- polar orthorhombic (Pca21) ZrO2 with Ca on 9.38% of the cation sites and compensating vacancies on 4.69% of the O sites, stress-free, one quasi-random Zr29Ca3O61 cell: r2SCAN+rVV10 (remark: the polar phase is strongly distorted) average Bader charge of Ca 1.59 e, average Bader charge of Zr 2.68 e, average Bader charge of O -1.35 e
- face-centered cubic iridium, Mg–vacancy pair (Va$_{\mathrm{Ir}}$–Mg$_{\mathrm{Ir}}$), in the lowest-energy configuration along its migration path: r2SCAN (remark: the same calculation in PBEsol missed its lab check) lowest principal elastic dipole moment (positive sign: defect expands the lattice) -11.8 eV, median of the three elastic dipole tensor eigenvalues (positive when the crystal tends to expand) -9.6 eV, P$_{1}$ (elastic dipole principal values ordered P$_{1}$ ≥ P$_{2}$ ≥ P$_{3}$, positive for dilatation of the crystal) -6.8 eV
- layered hexagonal Al$_{0.67}$Sc$_{0.33}$N, held flat, with Ti substituted on 12.5% of cation sites and 4.17% of cation sites left vacant for charge compensation, 0 GPa, Al$_{24}$Sc$_{16}$Ti$_{6}$N$_{48}$ quasirandom supercell, single configuration: HSE06 on r2SCAN+rVV10 geometries (remark: this method missed its lab check) calculated energy band gap (counting any defect levels) 2.27 eV
- atomic O adsorbed on W(110), with half a layer of O in threefold hollows (2×1), adsorbate loading of 0.88 per nm²: rev-vdW-DF2 (remark: a bond of the surface opens) shortest O_ads–W_surf bond distance 2.05 Å
- the aqueous cleavage of the Si-Si bond of SiF3-Si(SiH3)3 (a cluster model of silicon) by water, 3 further explicit waters, in pure water, associative path: r2SCAN-D4/SMD//B3LYP-D4 (remark: this method missed its lab check) free energy of the pre-reaction complex with respect to the isolated reactants at 25 °C 19.9 kJ mol⁻¹, first transition-state free energy with respect to infinitely separated reactants (silicon–oxygen bond formation and hydrogen transfer, 25 °C) 45.8 kJ mol⁻¹, G$_{rel}$ of the 1st intermediate (adduct, T = 25 °C, referenced to separated reactants) 2.0 kJ mol⁻¹, ΔG‡ of TS2 (Si–Si scission, 25 °C) measured from the separated reactants 60.9 kJ mol⁻¹, Gibbs free energy of the second intermediate (bond cleaved, new group on the central atom) relative to the separated reactants at 25 °C 37.0 kJ mol⁻¹, relative free energy of TS3 (3 H transfers, 25 °C, isolated reactants = 0) 36.2 kJ mol⁻¹
- amorphous TiO2 with 4.1 OH per nm², reaction O-H* + MoCl5 → O-MoCl4* + HCl at a full inhibitor layer of 3-hexyne (bound by hexyne + H* → C6H11*; 2.7 per nm²), less one molecule per cell,, 1.46 nm² cell, gas at 10 Pa: transition-state theory on HSE06-D3(BJ)//r2SCAN+rVV10 (remark: not checked against measurements; an unconfirmed saddle; its electronic state is in doubt; one patch of a glass that a learned potential made; with estimated vibrations) Arrhenius parameter E$_{a}$ for the rate constant from the adsorbed state at 400 °C 1.09 eV, log10(k/s⁻¹) from the adsorbed state at 400 °C 5.0, lg(k$_{rev}$/s⁻¹), T = 400 °C 9.4, log10 of the reaction probability per surface collision at 400 °C -1.3
- gaseous Zr(CF3)Cl3, name: trichloro(trifluoromethyl)zirconium: binary-encounter-Bethe (BEB) theory on Hartree-Fock orbitals with an ωB97M-V threshold (remark: not checked against measurements; Hartree-Fock's electronic state may differ from DFT's) Maxwellian-averaged ionization rate coefficient at an electron temperature of 2 eV 1.2e-16 m³/s, Maxwellian-averaged ionization rate coefficient at an electron temperature of 3 eV 1.5e-15 m³/s, Maxwellian-averaged ionization rate coefficient at an electron temperature of 5 eV 1.4e-14 m³/s, Maxwellian-averaged ionization rate coefficient at an electron temperature of 10 eV 8.8e-14 m³/s
- polar o-Hf$_{0.5}$Zr$_{0.5}$O$_{2}$ with 3.12% of the cations replaced by Ca and 1.56% of the O sites left vacant as compensation, (001)-oriented film at -2% biaxial strain, single Zr$_{16}$Hf$_{15}$CaO$_{63}$ special quasirandom structure: HSE06 on r2SCAN+rVV10 geometries (remark: not checked against measurements) calculated energy band gap (counting any defect levels) 5.17 eV
- amorphous InGaZnO4 of low density (5.53 g/cm³), O atom (neighbours In at 2.07 Å (which has 6 O), In at 2.10 Å (5 O), In at 2.12 Å (5 O); 2.43 Å from the defect) at an O vacancy (charge +2; the missing O was bonded to 2 In, 1 Ga and 1 Zn; nearest metals Zn at 2.2 Å, In at 2.5 Å, In at 2.6 Å, Ga at 3.0 Å and Ga at 3.3 Å): r2SCAN with half a core hole (remark: such values missed their lab check; a learned potential made the glass; includes a lasting rearrangement of the glass) O K-edge absorption onset shift relative to the same atom without the defect -0.71 eV, shift in the center of gravity of the O K-edge absorption relative to the same atom without the defect -0.20 eV
- vinyltrimethylsilane adsorbed on α-cristobalite SiO2(101) with 4.9 single silanols per nm², molecular adsorption, coverage 0.61 nm⁻²: r2SCAN+rVV10 E$_{def}$,surf 0.06 eV, adsorbate preparation energy 0.01 eV, interaction term of the adsorption energy, with adsorbate and surface in their deformed geometries -0.69 eV, E$_{c}$^nl contribution to E$_{ads}$ -0.32 eV
- elementary step acac* + CH$_{3}$OH* -> Hacac* + CH$_{3}$O* on the Ru(0001) surface, Hacac: acetylacetone (enol), acac: acetylacetonate: harmonic transition-state theory on r2SCAN+rVV10//rev-vdW-DF2 (remark: the same calculation in rev-vdW-DF2 missed its lab check on barriers) log10 of the forward reaction rate per site in s⁻¹ at unit coverages and 200 °C 11.7, log10 of the forward reaction rate per site in s⁻¹ at unit coverages and 300 °C 11.7, log10 of the forward reaction rate per site in s⁻¹ at unit coverages and 400 °C 11.8, log10 of the backward rate constant in site⁻¹ s⁻¹ at 300 °C and unit coverages 11.4
- Al(CH3)2Cl adsorbed on Al/Ir-terminated IrAl(110): rev-vdW-DF2 (remark: this method missed its lab check on binding energies) harmonic Gibbs free energy of adsorption at 10 Pa and 200 °C -0.49 eV, harmonic Gibbs free energy of adsorption at 10 Pa and 300 °C -0.20 eV, harmonic Gibbs free energy of adsorption at 10 Pa and 400 °C 0.08 eV